Computed values

AgCoCu (P3m1)
functional: PET-OMat-S (machine-learned potential)
remark: not the ground state
VRH shear modulus G: 44.41 GPa
Hill-averaged Young's modulus: 119.5 GPa
stiffness matrix element C11: 213.8 GPa
stiffness matrix element C12: 107.4 GPa
stiffness matrix element C13: 77.91 GPa
stiffness matrix element C33: 209.1 GPa

zinc-blende CGe
functional: PBEsol
VRH shear modulus G: 152.7 GPa
Hill-averaged Young's modulus: 359.6 GPa
Poisson's ratio ν$_{H}$ in the Hill approximation: 0.178
polycrystalline longitudinal elastic wave velocity v$_{l}$: 8.115 km/s
isotropic aggregate V$_{S}$: 5.080 km/s
Debye temperature Θ$_{D}$ from the average sound velocity: 730.1 K

Al$_{5}$CuNi$_{4}$ (C2/m)
functional: SevenNet-0 (machine-learned potential)
VRH shear modulus G: 44.50 GPa
Hill-averaged Young's modulus: 120.2 GPa
frequency of the highest optical mode at Γ in the computed cell: 369.7 cm⁻¹
AlCu–AlNi mixing energy (C2/m endmembers as reference): -40.97 meV/atom
Poisson's ratio ν$_{H}$ in the Hill approximation: 0.350
polycrystalline longitudinal elastic wave velocity v$_{l}$: 5.965 km/s

CHf$_{2}$N$_{3}$Zr$_{2}$ (P-3m1)
functional: MACE-MPA-0 (machine-learned potential)
VRH shear modulus G: 140.0 GPa
Hill-averaged Young's modulus: 353.5 GPa
stiffness matrix element C11: 474.6 GPa
stiffness matrix element C12: 150.6 GPa
stiffness matrix element C13: 119.3 GPa
stiffness matrix element C33: 503.2 GPa

AlAsGaSb (P3m1)
functional: PET-OMat-S+D3(BJ) (machine-learned potential)
VRH shear modulus G: 31.51 GPa
Hill-averaged Young's modulus: 80.20 GPa
stiffness matrix element C11: 103.0 GPa
stiffness matrix element C12: 41.78 GPa
stiffness matrix element C13: 28.48 GPa
stiffness matrix element C33: 125.6 GPa

ordered Sn$_{0.5}$Ge$_{0.5}$C (R3m)
functional: PBE
VRH shear modulus G: 104.8 GPa
Hill-averaged Young's modulus: 251.7 GPa
stiffness matrix element C11: 292.2 GPa
stiffness matrix element C12: 69.27 GPa
stiffness matrix element C13: 51.38 GPa
stiffness matrix element C33: 336.4 GPa

As$_{3}$BiSeTe$_{5}$ (Cm)
functional: PET-MAD-S 1.6+D3(BJ) (machine-learned potential)
VRH shear modulus G: 13.77 GPa
Hill-averaged Young's modulus: 34.90 GPa
frequency of the highest optical mode at Γ in the computed cell: 214.7 cm⁻¹
Poisson's ratio ν$_{H}$ in the Hill approximation: 0.267

Co$_{4}$PdPt$_{3}$ (Pmmm)
functional: EAM (force field)
VRH shear modulus G: 66.66 GPa
Hill-averaged Young's modulus: 182.2 GPa
Poisson's ratio ν$_{H}$ in the Hill approximation: 0.367